First-principles data

Within r2SCAN meta-GGA, HoNi₂P₂ in I4/mmm is found to have a 5d-projected electron count per Ho site in the occupied bands of 2.4, a holmium 5d band centre (filled states only, Fermi level at zero) of -3.94 eV, a 3d-projected electron count per Ni site in the occupied bands of 8.9, a nickel 3d band centre (filled states only, Fermi level at zero) of -2.57 eV, a 3p-projected electron count per P site in the occupied bands of 3.7 and a phosphorus 3p band centre (filled states only, Fermi level at zero) of -5.43 eV.
Within r2SCAN+U+rVV10, FeSCl₇ in P2₁/c is found to have a heat of formation of -0.61 eV atom⁻¹.
AgCuP₂S₆ in C2/c was studied in r2SCAN + spin-orbit coupling, where its hole-band spin splitting equals 0.00 meV, its VB spin-splitting coefficient α equals 0.00 eV Å, its spin splitting of the conduction band equals 0.00 meV and its spin-splitting coefficient αCB equals 0.00 eV Å.
Within r2SCAN meta-GGA, VMnRh₄Ga₂ in P4/mmm is found to have a 3d-projected electron count per V site in the occupied bands of 3.7, a vanadium 3d band centre (filled states only, Fermi level at zero) of -2.39 eV, a 3d-projected electron count per Mn site in the occupied bands of 5.5, a manganese 3d band centre (filled states only, Fermi level at zero) of -2.91 eV, a 4d-projected electron count per Rh site in the occupied bands of 8.4 and a rhodium 4d band centre (filled states only, Fermi level at zero) of -3.13 eV.
Within r2SCAN meta-GGA, NbFeAl in P6̄2m is found to have a principal EFG component Vzz at the Nb site of -4.88 ×10²¹ V/m², a (Vxx − Vyy)/Vzz at the Nb site of 0.40, a magnitude of the Nb quadrupole coupling constant of 37.8 MHz, a max. NQR freq. (Nb) of 6.21 MHz, a principal EFG component Vzz at the Al site of 1.56 ×10²¹ V/m² and a (Vxx − Vyy)/Vzz at the Al site of 0.47.
C₈H₈O₄Zn in P1̄ was studied in r2SCAN+rVV10, where its modulus of rigidity equals 9.7 GPa, its Young's modulus E equals 24.5 GPa, its negative ratio of transverse to axial strain equals 0.27, its ρ_calc equals 1.98 g/cm3, its inverse volume compressibility equals 15.7 GPa and its A^U equals 1.9.
Within r2SCAN meta-GGA, BaAuGe₂ in Cmcm is found to have a theoretical Eg of 0.00 eV.
SrYAgSe₂S in Cmcm was studied in r2SCAN meta-GGA, where its m*_DOS (electrons) equals 0.70 m₀, its effective conduction band density of states (300 K) equals 1.5e+19 cm⁻³, its energy difference between the first and second conduction bands equals 0.26 eV, its hole mass equals 0.82 m₀, its DOS effective mass m*_DOS (holes) equals 0.93 m₀ and its effective DOS Nv (T = 300 K) equals 2.3e+19 cm⁻³.
Within r2SCAN meta-GGA, La3RuAl in P-1 is found to have an unscreened Drude plasma frequency ħω_p of 2.18 eV, an unscreened plasma energy (minimum over polarisation directions) of 1.88 eV, an energy of the lowest plasmon mode of 11.51 eV, a localised surface plasmon Q factor (−ε1/ε2) for 633 nm light of 0.15, a fraction of incident sunlight absorbed by an opaque specimen of 40 % and a T_lum (film thickness 10 nm) of 22 %.
Within r2SCAN meta-GGA, Zr6MoRu5 in Cmmm is found to have an unscreened Drude plasma frequency ħω_p of 5.08 eV, an unscreened plasma energy (minimum over polarisation directions) of 4.81 eV, an energy of the lowest plasmon mode of 11.65 eV, a fraction of incident sunlight absorbed by an opaque specimen of 43 %, a T_lum (film thickness 10 nm) of 17 % and a width of the hyperbolic region of 0.00 eV.
Within r2SCAN meta-GGA, Gd₅Ga₃ in P4/ncc is found to have a real part of the relative permittivity at 633 nm of -2.4 and an Im(ε) at 633 nm of 15.
AcMnO₂S in Cmcm was studied in r2SCAN meta-GGA, where its shortest Mn–O bond length equals 1.89 Å, its shortest Ac–O bond length equals 2.63 Å and its shortest Mn–S bond length equals 2.72 Å.
Within r2SCAN+rVV10, Ca₂YHfSb₄ in P2/m is found to have a modulus of rigidity of 27.4 GPa, a Young's modulus E of 70.6 GPa, a negative ratio of transverse to axial strain of 0.29, a ρ_calc of 5.94 g/cm3, an inverse volume compressibility of 55.8 GPa and an A^U of 2.3.
Ti₃MnPd₂Al₃ in P6̄2m was studied in r2SCAN meta-GGA, where its magnitude of the Mn quadrupole coupling constant equals 8.25 MHz, its max. NQR freq. (Mn) equals 2.48 MHz, its principal EFG component Vzz at the Pd site equals 1.84 ×10²¹ V/m², its (Vxx − Vyy)/Vzz at the Pd site equals 0.00, its magnitude of the Pd quadrupole coupling constant equals 29.4 MHz and its max. NQR freq. (Pd) equals 8.82 MHz.
CaAu₈Bi₃ in R3m was studied in r2SCAN meta-GGA, where its calcium 3d density of states at the Fermi energy per eV per calcium atom equals 0.19, its gold 5d density of states at the Fermi energy per eV per gold atom equals 0.050, its bismuth 6s density of states at the Fermi energy per eV per bismuth atom equals 0.024 and its bismuth 6p density of states at the Fermi energy per eV per bismuth atom equals 0.41.
Within r2SCAN meta-GGA, La₃Pt₄Zn₇ in C2/m is found to have a 3d-projected electron count per Zn site in the occupied bands of 10 and a zinc 3d band centre (filled states only, Fermi level at zero) of -7.40 eV.